DFT results

DFT (r2SCAN) gives the (0001) surface of TlPd2Se3 in P-3m1 (ending in Tl over 3 Se) a tensile surface stress τ averaged over in-plane directions of 0.3 N/m.
r²SCAN with HSE06 band edges predicts that the Se_P defect in BaCuSi₂P₃ in P2₁/m, #11 (crystallographic site 4f, (x, y, z) = (0.38, 0.55, 0.25)) (remark: further charges may be stable) has a (+1/−1) charge transition level above the VBM of 1.00 eV and a (+1/−1) charge transition level below the CBM of 0.14 eV.